Crystal, Case, Method, Remark, XPS chemical shift of Hf 4f7/2 from the substrate component [eV], Hf 4f7/2 final-state shift vs. the substrate line [eV]
"fluorinated monoclinic HfO2(-111), with 18.3 F per nm²", "surface Hf atom (bonded to 3 O, 4 F and H; 2.2 Å below the adsorbate-free surface's top heavy atom) beside intact adsorbed Si2H6, coverage 0.76 per nm²", r²SCAN ΔSCF on r²SCAN+rVV10 geometries, "its lab check passed, but had no case like this; the surface is metastable, as it has a lower form; less sure, as electrons probably drifted into a level that the hole pulls down; less sure for a transition metal in a compound", 0.94, 0.18